Calculated properties

alpha-alumina, Ta$_{\mathrm{i}}$ center, net spin 2 μB at charge -1 and 1 μB at charge -2, in a metastable form at charge -2; DD-r²SCAN (remark: one charge is never the lowest (negative U); the spin is unsure; such values missed their lab check); Franck–Condon energy E$_{FC}$ in final charge state -1, from the ground-state geometry of initial charge state -2: 1.18 eV; Huang–Rhys factor in charge state -1, starting from the geometry of charge state -2: 20; effective harmonic phonon energy of the q = -1 potential energy curve in the -1/-2 configuration coordinate diagram: 48 meV; Franck–Condon energy E$_{FC}$ in final charge state -2, from the ground-state geometry of initial charge state -1: 1.16 eV; Huang–Rhys factor in charge state -2, starting from the geometry of charge state -1: 19; effective harmonic phonon energy of the q = -2 potential energy curve in the -1/-2 configuration coordinate diagram: 48 meV
interstitial C atom close to the interface between SiO$_2$ and 4H-SiC(1-100), 1.0 Å into the amorphous SiO2 from interface 2, bonded to 1 C + 3 Si at charge +2, bonded to 1 C + 2 Si at charge -2; HSE06 (remark: one site in one model; shallow levels aren't counted; includes a wider rearrangement of the stack; the defect moves or rebonds away from this site; its depth differs with its charge); trap charge state in equilibrium with E$_F$ at E$_v$ of 4H-SiC: 2 e; stable charge q for a Fermi energy at the 4H-SiC conduction-band edge: 0.00 e
CrF$_3$(s) in R-3c, etch reaction CrF3(s) + 2 HCl(g) → CrFCl2(g) + 2 HF(g); rev-vdW-DF2//r²SCAN+rVV10 (remark: only r2SCAN+rVV10 has a lab check's verdict); overall reaction energy, normalised to the number of atoms removed: 2.47 eV
amorphous gallium zinc oxide with an atomic Ga:Zn ratio of 1:2, H atom (neighbours Ga at 1.60 Å (which has 3 O), Zn at 1.82 Å (3 O); nearest O at 2.64 and 2.66 Å) at an O vacancy holding one H (charge 0; as H on metal; the missing O was bonded to 2 Ga and 1 Zn; nearest metals Zn at 1.6 Å, Ga at 2.0 Å, Ga at 2.6 Å, Ga at 3.2 Å and Zn at 3.2 Å); LAK on r²SCAN geometries (remark: not checked against measurements; a learned potential made the glass; it may ionize in a larger cell; this form is never the stable one in HSE06); isotropic ¹H HFCC: 5.5 MHz; weakest principal hyperfine coupling to the hydrogen-1 nucleus: 4.5 MHz; ¹H HFCC (intermediate-magnitude principal component): 4.8 MHz; ¹H A-tensor principal value (largest by absolute value): 7.4 MHz
product complex of the gas-phase reaction Ti(N(CH3)2)4 + SiH3NHSiH3 → Ti(N(SiH3)2)(N(CH3)2)3 + HN(CH3)2, singlet; second reactant: a molecular model of an imide bridge; surface modeled: silicon nitride; PBE0-D3(BJ)//ωB97X-D3(BJ) (remark: not checked against measurements); enthalpy relative to the separated reactants at 298 K: -59.6 kJ mol⁻¹
amorphous SrTiO3, reaction Ti-O + H2 → Ti-H + H-O of one molecule with one Ti-O bond, lowest found in a search over such bonds; r²SCAN+rVV10 (remark: barely checked against measurements; a learned potential made the glass; probably about 0.2 eV too low, to judge by coupled cluster on molecules; the search is unsure in glasses with a metal; reducing the cations instead may be far more favourable; the attacked bond doesn't fully break); energy of the transition state with respect to the separated reactants (free molecule and glass): 0.73 eV
Ru_Si at the coherent C54-TiSi$_2$(001)/O-terminated SiO$_2$(0001) (α-quartz) interface, most stable site, one solute atom per 0.59 nm², matched at 1:1 surface cells, rotated by 0.1°, SiO2 strained by -2.9% and -3.4%, with a the shortest axis and c the longest; r²SCAN (remark: an idealized interface, with no sites tried inside the SiO2); shortest Ru-Si distance from the solute: 2.27 Å; shortest Ru-Ti distance from the solute: 2.52 Å; Bader charge of solute Ru: -1.08 e; ruthenium solute atomic volume from Voronoi analysis: 14.6 Å^3
wurtzite ZnO with Ca on 8.33% of the cation sites, (0001) film at +2% biaxial strain, one quasi-random Zn44Ca4O48 cell, uniform polarization reversal through the layered hexagonal structure; r²SCAN (remark: not checked against measurements); energy barrier for polarization reversal: 133.3 meV per formula unit; relative energy of the reversed state (initial state = 0, dopants not redistributed): 0.0 meV per formula unit; ferroelectric polarization P$_s$ along c, half of the total reversal 2P_s: 71.1 μC cm⁻²
zincblende gallium arsenide in F-43m, #216, Ga$_{\mathrm{As}}$–N$_{\mathrm{As}}$, charge -1, spin 1/2, about C1 symmetry, nucleus: As with 4 Ga at 2.44 to 2.59 Å, 3.81 Å from the atom with the most spin; PBEsol on HSE06 geometries; C$_Q$(⁷⁵As): -12.6 MHz; Voronoi spin population of the atom: 0.042 electrons
an O vacancy near the interface of amorphous SiO2 on β-Ga2O3(010), 4.3 Å into the amorphous SiO2 from interface 1, at a site bonded to 2 Si; HISS (remark: one site in one model; a nearby site is lower; a lower state of another sort isn't counted; not converged with the cell's size; the same calculation in HSE06 missed its lab check); defect effective U parameter centered on charge state +1: -2.03 eV
pristine copper (100) surface, one impact of a neutral 50 eV Ar atom, incident along the normal, on a line that passes 0.95 Å from Cu at the top and 1.75 Å from Cu at the top, slab at 0 K, depths below the host's highest atom, negative above it; r²SCAN molecular dynamics (remark: one trajectory, not a mean); potential energy change at 373.1 fs: 15.06 eV; potential energy change at 627.8 fs: 8.67 eV
polar orthorhombic (Pca21) ZrO2 with In on 6.25% of the cation sites and compensating vacancies on 1.56% of the O sites, (001) film at +2% biaxial strain, one quasi-random Zr30In2O63 cell, uniform polarization reversal through the tetragonal structure; r²SCAN+rVV10 (remark: the tetragonal structure is no minimum here, so the path may pass by others); average anion displacement during polarization switching, measured against the cations: 0.496 Å; effective charge of an anion over its travel: -1.89 e
SiH$_4$ adsorbate on Si-terminated NiSi$_2$(111) bearing 13.0 Ni atoms nm⁻², 1.15 nm² cell; rev-vdW-DF2 (remark: this method missed its lab check on clean surfaces); adsorption energy, with more negative values meaning stronger binding: -1.53 eV
amorphous indium gallium zinc oxide with an atomic ratio of In:Ga:Zn = 10:1:1, O atom (of a hydroxyl; neighbours In at 2.30 Å (which has 6 O), In at 2.31 Å (6 O); H at 0.975 Å; 0.98 Å from the defect) at interstitial H (charge -1; as a hydroxyl; nearest metals In at 2.7 Å, In at 2.8 Å, Zn at 2.9 Å, In at 3.2 Å and In at 3.3 Å); r²SCAN (remark: such values missed their lab check; a learned potential made the glass; it may ionize in a larger cell; metals trap two of the electrons, and in HSE06 such forms are almost never as stable as charge +1; the sign means little, as η is near 1); nuclear quadrupole coupling constant C_Q of ¹⁷O: -6.40 MHz; η (EFG): 0.93
reaction Zr(CH3O)* + H* → Zr* + CH3OH* on Al-terminated D023-ZrAl3(110); harmonic transition-state theory on optB88-vdW//rev-vdW-DF2 (remark: the same calculation in rev-vdW-DF2 missed its lab check on barriers; the saddle is only one stage's, and another may be higher; DFT didn't follow the whole path); log10 of the forward rate constant in s⁻¹ at 200 °C, per site at unit coverages: -12.9; log10 of the forward rate constant in s⁻¹ at 300 °C, per site at unit coverages: -8.5; log10 of the forward rate constant in s⁻¹ at 400 °C, per site at unit coverages: -5.5; log10 of the reverse rate coefficient in s⁻¹ per surface site at 300 °C, for unit coverages of the reacting species: 9.5
α-cristobalite SiO$_2$(101) with a single-silanol density of 4.9 nm⁻², band of the bend of CH bonded to two C and Ru (mixed with the wag of CH2 bonded to two C; the 2nd highest in wavenumber of 8 such; one mode per cell) at the reacting site after the step Ru(chd)(CO)3 → Ru(chd)(CO)2* + CO (chd = 1,3-cyclohexadiene), 1.6 nm² cell; rev-vdW-DF2 (remark: such values missed their lab check in r2SCAN+rVV10; the product may have lower forms); vibrational frequency in the harmonic approximation: 1312 1/cm
HfO$_2$:Sc (Pca2₁, 6.25% cation-site substitution, 1.56% of O sites vacant for charge balance), (111) film at +1% biaxial strain, one quasi-random Hf30Sc2O63 cell, uniform polarization reversal with the polar and spacer layers swapping roles; r²SCAN+rVV10 (remark: this method missed its lab check; another path to the same state is lower; real films switch at far lower fields); ideal coercive field from the steepest point of the switching energy profile, forward: 17.5 MV/cm; intrinsic coercive field for backward switching, from the steepest slope of the energy path: 16.0 MV/cm
N on Si's site near the interface of pseudomorphic Si0.75Ge0.25 on Si(001), 0.3 Å into the Si0.75Ge0.25 from interface 1, at a site bonded to 1 Ge + 3 Si; TASK (remark: one site in one model; one charge is only metastable; the same calculation in HSE06 missed its lab check); thermodynamic charge transition level ε(+1/0) referenced to the Si$_{0.75}$Ge$_{0.25}$ valence band maximum: -0.19 eV
tetragonal rutile tin dioxide, F$_{\mathrm{O}}$–In$_{\mathrm{Sn}}$, in its lowest form at each charge; HSEsol (remark: not checked against measurements); relaxation volume in charge state 0: 4.3 Å^3; slope of the defect formation energy versus biaxial strain in the (001) plane (tensile positive) for charge state 0: -62 meV/%; slope of defect formation energy vs. axial tensile strain, uniaxial stress in the [100] direction, q = 0: -12 meV/%
pristine (111) facet of Pt, ordered monolayer of the carboxylic acid C12H24O2 (R-COOH → RCOO* + ½ H2, R = undecyl), 4.28 molecules per nm², 2 per cell; r²SCAN+rVV10 on rev-vdW-DF2 geometries (remark: not checked against measurements); monolayer formation energy per molecule from the uncoated substrate and the vapor (negative values favorable): -1.24 eV; WF of the uncoated surface: 5.84 eV
CH2CCH2 adsorbed on Ir(111) precovered with 6.2 CH3C per nm², 1.61 nm² cell; optB88-vdW//rev-vdW-DF2 (remark: the same calculation in rev-vdW-DF2 missed its lab check on clean surfaces); adsorption energy, with more negative values meaning stronger binding: -1.63 eV
a single Au adatom on diamond(111), with one H on each top C atom; HSE06+D3(BJ)//r²SCAN+rVV10 (remark: the same calculation in r2SCAN+rVV10 missed its lab check on metal adatoms); ΔE$_{ads}$ from the free atom (negative = exothermic): -0.515 eV
CH$_2$C(CH)CH$_2$(ads) → CH$_2$C(C)CH$_2$(ads) + H(ads) on Al-terminated NiAl(100); harmonic transition-state theory on RPBE//rev-vdW-DF2 (remark: an H atom lies under the surface at this top, so a lower path may exist; a much lower path may exist); base-10 logarithm of the forward reaction rate constant in s⁻¹ at 200 °C: -5.8; base-10 logarithm of the forward reaction rate constant in s⁻¹ at 300 °C: -2.5; base-10 logarithm of the forward reaction rate constant in s⁻¹ at 400 °C: -0.2; log10 of the reverse rate coefficient in s⁻¹ per surface site at 300 °C, for unit coverages of the reacting species: 0.7
gaseous C6F6, name: hexafluorobenzene; binary-encounter-Bethe (BEB) theory on G0W0 levels//ωB97X-D3(BJ) (remark: not checked against measurements); peak position of the electron-impact ionization cross section: 105 eV